Computed values

Task: estimate the r²SCAN+rVV10 result for the (110) face of AlNiMoTa (space group F-43m, #216) (10.8 Å film).
Answer: density of states N(E) averaged over approximately E_F ± 0.2 eV 0.715 states/eV per atom

Q: What does r²SCAN+SOC give for the (0001) surface of Cs2TaBr6 (space group P-3m1) (6.3 Å film)?
A: The density of states N(E) averaged over approximately E_F ± 0.2 eV is 1.039 states/eV per atom.